Simulation summary

[r2SCAN+rVV10] otherwise bare Si(001)-2×1, band of the Si-Cl stretch of Cl bonded to Si (one mode per cell) at the reacting site before the step Cl* + H* → HCl(g) (at neighbouring atoms of two dimers in one row (Si-Cl and Sn-H)), 2.4 nm² surface cell: harm. freq. = 533 cm^-1, harmonic wavenumber ν̃ of the deuterated analogue (D instead of H) = 533 cm^-1
[r2SCAN+rVV10] amorphous HfAl2O5 network, one Kr atom, at one cell's bottleneck, in a ring of 1 Al, 4 Hf and 5 O atoms, centred 1.61 Å from the nearest atom of the undisturbed glass, closest contact Kr to Al 2.43 Å (remark: a learned potential made the glass; bonds of the glass change; a lower path may be missing): length of the diffusive jump over the energy barrier = 2.8 angstrom, max. net displacement of a matrix atom in the diffusion jump = 1.2 angstrom, single-hop migration barrier from the shallower site (coarser settings) = 0.10 eV, single-jump Ea from the more stable side (coarser settings) = 4.14 eV